Calculated properties

formula; space group; functional; ΔH_f [eV per atom]
BaMgMoO5; P-1, #2; r2SCAN; -2.65
LaGaAl; I4_1md, #109; r2SCAN; -0.68